Simulation summary

| formula | space group | theory | result | experiment |
|---|---|---|---|---|
| AgGa2PSe2 | I-4m2, No. 119 | HSE06 | theoretical smallest direct gap 1.331 eV; 50th-percentile optical transition energy 5.585 eV | - |
| normal spinel MgAl2O4 | - | DSH | optical reflectance for 589 nm light 5.089 %; refractive index at 589 nm 1.583; 589 nm extinction coefficient 0.000; refractive index at 193 nm 1.672; 193 nm extinction coefficient 0.000 | refractive index 1.71 (spinel, at 589 nm, natural gemstone) |